CuAu₂FrSe₂ in C2/m (-2% [010] uniaxial strain) was studied in r2SCAN meta-GGA, where its distance from Fr to its farthest first-shell neighbor equals 4.570 Å.

Pt₂CsFr₃H₄ in Amm2 ((100) plane strained biaxially by +1.5%) was studied in HSE06 hybrid DFT, where its distance from Fr to its farthest first-shell neighbor equals 3.740 Å.